YSnSi (Cmcm) by r²SCAN → intraband plasma frequency 5.23 eV, vF,rms 7.78 ×10⁵ m/s, bulk resistivity × electron mean free path 15.3 ×10⁻¹⁶ Ω m², lowest plasma frequency ωp 3.20 eV, maximum plasma frequency 6.62 eV, resistivity scaling figure of merit ρλ for the best axis 10.2 ×10⁻¹⁶ Ω m²
tetragonal Rh₂MnIn (P4/mmm) by r²SCAN → intraband plasma frequency 4.53 eV, vF,rms 6.80 ×10⁵ m/s, bulk resistivity × electron mean free path 16.7 ×10⁻¹⁶ Ω m², lowest plasma frequency ωp 3.98 eV, maximum plasma frequency 4.78 eV, resistivity scaling figure of merit ρλ for the best axis 15.0 ×10⁻¹⁶ Ω m²
trigonal Rb₂Sn₂BiP (P3m1) by r2SCAN+rVV10 → intraband plasma frequency 0.33 eV, vF,rms 2.24 ×10⁵ m/s, lowest plasma frequency ωp 0.04 eV, maximum plasma frequency 0.40 eV, resistivity scaling figure of merit ρλ for the best axis 772 ×10⁻¹⁶ Ω m²
orthorhombic CaIn₂ (Imma) by r²SCAN → intraband plasma frequency 3.74 eV, vF,rms 6.56 ×10⁵ m/s, bulk resistivity × electron mean free path 24.4 ×10⁻¹⁶ Ω m², lowest plasma frequency ωp 3.00 eV, maximum plasma frequency 4.13 eV, resistivity scaling figure of merit ρλ for the best axis 20.3 ×10⁻¹⁶ Ω m²
LaCu4GeP2 (P4/nmm) by r²SCAN → intraband plasma frequency 4.35 eV, vF,rms 6.46 ×10⁵ m/s, bulk resistivity × electron mean free path 17.8 ×10⁻¹⁶ Ω m², lowest plasma frequency ωp 4.16 eV, maximum plasma frequency 4.44 eV, resistivity scaling figure of merit ρλ for the best axis 17.4 ×10⁻¹⁶ Ω m²
orthorhombic Y₃Sc (Cmcm) by r²SCAN → intraband plasma frequency 2.57 eV, vF,rms 3.02 ×10⁵ m/s, bulk resistivity × electron mean free path 24.0 ×10⁻¹⁶ Ω m², lowest plasma frequency ωp 2.07 eV, maximum plasma frequency 3.33 eV, resistivity scaling figure of merit ρλ for the best axis 15.0 ×10⁻¹⁶ Ω m²
Ru2Ga (I4/mmm) by r²SCAN → intraband plasma frequency 4.80 eV, vF,rms 4.35 ×10⁵ m/s, bulk resistivity × electron mean free path 10.1 ×10⁻¹⁶ Ω m², lowest plasma frequency ωp 4.19 eV, maximum plasma frequency 5.07 eV, resistivity scaling figure of merit ρλ for the best axis 8.99 ×10⁻¹⁶ Ω m²
tetragonal MgAg₂ (I4/mmm) by r²SCAN → intraband plasma frequency 8.61 eV, vF,rms 13.2 ×10⁵ m/s, bulk resistivity × electron mean free path 8.91 ×10⁻¹⁶ Ω m², lowest plasma frequency ωp 8.38 eV, maximum plasma frequency 9.07 eV, resistivity scaling figure of merit ρλ for the best axis 8.01 ×10⁻¹⁶ Ω m²
tetragonal Sr₅Pd₂Sn (I4/mcm) by r²SCAN → intraband plasma frequency 1.96 eV, vF,rms 2.85 ×10⁵ m/s, bulk resistivity × electron mean free path 39.2 ×10⁻¹⁶ Ω m², current spin polarization -13 %
Y2NbRh3 (R-3m) by r²SCAN → intraband plasma frequency 4.89 eV, vF,rms 6.04 ×10⁵ m/s, bulk resistivity × electron mean free path 12.7 ×10⁻¹⁶ Ω m², lowest plasma frequency ωp 4.75 eV, maximum plasma frequency 5.17 eV, resistivity scaling figure of merit ρλ for the best axis 11.5 ×10⁻¹⁶ Ω m²
orthorhombic VMoRuPt (Pmmm) by r²SCAN → intraband plasma frequency 6.80 eV, vF,rms 5.90 ×10⁵ m/s, bulk resistivity × electron mean free path 6.61 ×10⁻¹⁶ Ω m², lowest plasma frequency ωp 6.57 eV, maximum plasma frequency 7.00 eV, resistivity scaling figure of merit ρλ for the best axis 5.78 ×10⁻¹⁶ Ω m²
Pd2Cu2As (C2/c) by r²SCAN → intraband plasma frequency 4.47 eV, vF,rms 5.66 ×10⁵ m/s, bulk resistivity × electron mean free path 14.7 ×10⁻¹⁶ Ω m², lowest plasma frequency ωp 3.68 eV, maximum plasma frequency 4.98 eV, resistivity scaling figure of merit ρλ for the best axis 12.3 ×10⁻¹⁶ Ω m²
trigonal TaNb₂Se₂S₄ (P3m1) by r2SCAN+rVV10 → intraband plasma frequency 1.84 eV, vF,rms 2.42 ×10⁵ m/s, bulk resistivity × electron mean free path 40.9 ×10⁻¹⁶ Ω m², lowest plasma frequency ωp 1.16 eV, maximum plasma frequency 2.09 eV, resistivity scaling figure of merit ρλ for the best axis 32.1 ×10⁻¹⁶ Ω m²
rhombohedral SrAg₃Se₃ (R-3) by r2SCAN+rVV10 → intraband plasma frequency 2.17 eV, vF,rms 2.62 ×10⁵ m/s, bulk resistivity × electron mean free path 30.3 ×10⁻¹⁶ Ω m², lowest plasma frequency ωp 2.03 eV, maximum plasma frequency 2.24 eV, resistivity scaling figure of merit ρλ for the best axis 28.8 ×10⁻¹⁶ Ω m²
rhombohedral Ca₂MgNi₁₆ (R3m) by r²SCAN → intraband plasma frequency 3.18 eV, vF,rms 2.22 ×10⁵ m/s, bulk resistivity × electron mean free path 16.4 ×10⁻¹⁶ Ω m², lowest plasma frequency ωp 3.12 eV, maximum plasma frequency 3.21 eV, resistivity scaling figure of merit ρλ for the best axis 16.1 ×10⁻¹⁶ Ω m²
rhombohedral Ru₄Al₃Si (R-3m) by r²SCAN → intraband plasma frequency 6.56 eV, vF,rms 5.67 ×10⁵ m/s, bulk resistivity × electron mean free path 7.46 ×10⁻¹⁶ Ω m², lowest plasma frequency ωp 6.06 eV, maximum plasma frequency 6.80 eV, resistivity scaling figure of merit ρλ for the best axis 7.10 ×10⁻¹⁶ Ω m²
orthorhombic ZnIn₂GaSn₂ (Ibam) by r²SCAN → intraband plasma frequency 6.61 eV, vF,rms 9.87 ×10⁵ m/s, bulk resistivity × electron mean free path 11.6 ×10⁻¹⁶ Ω m², lowest plasma frequency ωp 6.24 eV, maximum plasma frequency 7.03 eV, resistivity scaling figure of merit ρλ for the best axis 10.3 ×10⁻¹⁶ Ω m²
cubic Zr₆Zn₆N (Fd-3m) by r²SCAN → intraband plasma frequency 1.91 eV, vF,rms 1.82 ×10⁵ m/s, bulk resistivity × electron mean free path 27.0 ×10⁻¹⁶ Ω m², current spin polarization 42 %
orthorhombic Mg₂CoGa₃ (Cmcm) by r²SCAN → intraband plasma frequency 3.02 eV, vF,rms 3.85 ×10⁵ m/s, bulk resistivity × electron mean free path 22.8 ×10⁻¹⁶ Ω m², lowest plasma frequency ωp 2.54 eV, maximum plasma frequency 3.51 eV, resistivity scaling figure of merit ρλ for the best axis 17.5 ×10⁻¹⁶ Ω m²
MgHfZr (P4/nmm) by r²SCAN → intraband plasma frequency 3.38 eV, vF,rms 3.29 ×10⁵ m/s, bulk resistivity × electron mean free path 15.6 ×10⁻¹⁶ Ω m², lowest plasma frequency ωp 2.28 eV, maximum plasma frequency 3.81 eV, resistivity scaling figure of merit ρλ for the best axis 12.2 ×10⁻¹⁶ Ω m²
Tm2Te5 (Cmcm) by r2SCAN+rVV10 → intraband plasma frequency 5.71 eV, vF,rms 15.1 ×10⁵ m/s, bulk resistivity × electron mean free path 23.0 ×10⁻¹⁶ Ω m², lowest plasma frequency ωp 0.16 eV, maximum plasma frequency 7.03 eV, resistivity scaling figure of merit ρλ for the best axis 15.2 ×10⁻¹⁶ Ω m²
Ba3Ir4Ge4 (I-43m) by r²SCAN → intraband plasma frequency 2.72 eV, vF,rms 3.41 ×10⁵ m/s, bulk resistivity × electron mean free path 24.1 ×10⁻¹⁶ Ω m²
Ba2Zn3Ge (Fmmm) by r²SCAN → intraband plasma frequency 2.31 eV, vF,rms 3.79 ×10⁵ m/s, bulk resistivity × electron mean free path 43.3 ×10⁻¹⁶ Ω m², lowest plasma frequency ωp 1.84 eV, maximum plasma frequency 2.53 eV, resistivity scaling figure of merit ρλ for the best axis 38.2 ×10⁻¹⁶ Ω m²
monoclinic Ca₂MgPd₂ (C2/c) by r²SCAN → intraband plasma frequency 4.11 eV, vF,rms 5.84 ×10⁵ m/s, bulk resistivity × electron mean free path 18.0 ×10⁻¹⁶ Ω m², lowest plasma frequency ωp 3.59 eV, maximum plasma frequency 4.67 eV, resistivity scaling figure of merit ρλ for the best axis 14.5 ×10⁻¹⁶ Ω m²